- hexagonal Sr2NiCuSb2 [P-6m2]: DFT (r2SCAN) volume 25.7 Å³/atom
- trigonal Li3H2F [P-3m1]: PET-MAD-S 1.6 (machine-learned potential) C44 40.18 GPa, VRH Poisson's ratio 0.134, longitudinal sound velocity vl (polycrystalline) 8.650 km s⁻¹, transverse sound velocity vt of the polycrystalline aggregate 5.625 km s⁻¹, ΘD (elastic) 916.6 K
- tetragonal Mg3BN3 [P4/mmm]: DFT-PBEsol arithmetic mean of the Voigt and Reuss shear moduli 51.61 GPa, E_VRH 135.5 GPa, ΔE (vs. P63/mmc phase) 26.20 meV per atom, VRH Poisson's ratio 0.313, longitudinal sound velocity vl (polycrystalline) 8.227 km s⁻¹
- orthorhombic Si2Ge3C [Imm2]: DFT (r2SCAN) formation energy 0.30 eV/atom
- CdGa4P4Se [R3m], +0.5% uniaxial strain along [0001]: r2SCAN+SOC ΔE vs. the undeformed cell 0.256 meV per atom, axial stress under uniaxial loading (tensile positive) 0.763 GPa
- tetragonal Li2TlPO4 [I-42m]: GAM lowest zone-center optical phonon frequency (negative if imaginary) 58.35 cm^-1, mean electronic dielectric constant ε∞ 3.406, static refractive index n(0) averaged over directions 1.845, optical birefringence (extraordinary minus ordinary) -0.021
- Pb4Bi [P-3m1]: DFT-PBEsol (remark: without LO-TO splitting) maximum zone-center phonon frequency (no LO-TO splitting) 69 cm^-1
- monoclinic PbLaO2F [P2_1/m]: hybrid DFT (HSE06) (remark: without LO-TO splitting) maximum zone-center phonon frequency (no LO-TO splitting) 487 cm^-1
- InGa2AlSb4 [P-42m], +2% biaxial strain in the (001) plane: SevenNet-l3i5 (machine-learned potential) lowest zone-center optical phonon frequency (negative if imaginary) 46.37 cm^-1
- monoclinic Al2S3 [C2/m]: DFT (LDA) ΔE (vs. I41md phase) -55.57 meV per atom
- monoclinic Ca6S5Se [C2/m], -2% uniaxial deformation along [100]: DFT (r2SCAN) computed min. direct gap 3.285 eV
- tetragonal TiSiO4 [I-4]: DFT (LDA) computed min. direct gap 4.365 eV
- tetragonal ordered Sr0.5Ca0.5O [I4_1/amd]: revTPSS volume 15.7 Å³/atom
- hexagonal NaZnP [P-6m2]: DFT-PBEsol C13 5.30 GPa, C33 54.02 GPa, C44 6.83 GPa, VRH Poisson's ratio 0.287
- orthorhombic Al6P2As3Sb [Pmm2]: GFN1-xTB (tight binding) lowest zone-center optical phonon frequency (negative if imaginary) -32.75 cm^-1
- trigonal SrCa2Sb2 [P-3m1]: SevenNet-l3i5 (machine-learned potential) arithmetic mean of the Voigt and Reuss shear moduli 11.40 GPa, E_VRH 30.68 GPa, C11 52.34 GPa, C12 29.98 GPa, C13 28.58 GPa, C33 32.38 GPa
- tetragonal Zr2CB [P4mm]: DFT-PBEsol C33 445.9 GPa, C44 104.0 GPa, VRH Poisson's ratio 0.233, longitudinal sound velocity vl (polycrystalline) 7.646 km s⁻¹, transverse sound velocity vt of the polycrystalline aggregate 4.510 km s⁻¹, ΘD (elastic) 625.3 K
- CdHg3O4 [Pm], +2% biaxial strain in the (010) plane, other dimensions held: PET-MAD-S 1.6+D3(BJ) (machine-learned potential) lowest zone-center optical phonon frequency (negative if imaginary) 39.63 cm^-1
- monoclinic WTiN [P2/m]: r2SCAN+SOC volume 12.1 Å³/atom
- triclinic Mg2Zn3CdO6 [P1]: DFT (r2SCAN) volume 12.5 Å³/atom
- Ca3CoC4 [C2/m]: DFT (r2SCAN) shortest Co–neighbor distance in the first coordination shell 1.800 Å, first-shell Co bond distance (max.) 1.800 Å
- rhombohedral SrPtCuZn [R3m]: BLYP DOS within ~0.2 eV of EF 0.380 states/eV per atom, average Fermi velocity 6.302 10⁵ m/s
- cubic Nb6RuIr [Pm-3]: DFT-PBEsol K0 234 GPa
- CaBe2P2 [P-3m1]: DFT-PBEsol arithmetic mean of the Voigt and Reuss shear moduli 61.76 GPa, E_VRH 149.4 GPa, C11 186.1 GPa, C12 34.97 GPa, C13 38.27 GPa
- Ga4P2AsSb [P-42m], on the lattice of In4P2AsSb: M08-HX computed min. direct gap 2.215 eV
- TiS [P63/mmc], +1.5% shear strain between [11-20] and [1-100]: hybrid DFT (HSE06) DOS within ~0.2 eV of EF 0.334 states/eV per atom, average Fermi velocity 3.344 10⁵ m/s, ΔE vs. the undeformed cell 0.145 meV per atom, shear component of the stress tensor 0.466 GPa
- rhombohedral YTlTe2 [R-3m]: hybrid DFT (HSE06) unit-cell edge length a 4.443 Å, c 24.50 Å, density 6.526 g/cm3, mean nearest-neighbour distance 3.191 Å, average distance from Y to its 6 nearest neighbors 3.096 Å; vs experiment: a = 4.47, c = 24.32 Å (α-NaFeO2 type), density 6.49 g/cm³ (α-NaFeO2 type, X-ray density)
- orthorhombic Cu2CdSnSe2Te2 [Fmm2]: DFT (r2SCAN) DOS within ~0.2 eV of EF 0.041 states/eV per atom
- rhombohedral K2ScTlI6 [R3]: DFT (r2SCAN) directionally averaged hole effective mass (harmonic mean) 1.251 m₀
- Al4N2PAs [I-42m]: hybrid DFT (HSE06) volume 15.2 Å³/atom
- tetragonal Na2AsH [I4mm]: DFT-PBEsol computed energy band gap 0.87 eV
- tetragonal Ti4WCo3 [P4/mmm]: r2SCAN+rVV10 (remark: doubtful: a missing or small moment may come from starting with too little spin, or none) formation energy -0.20 eV/atom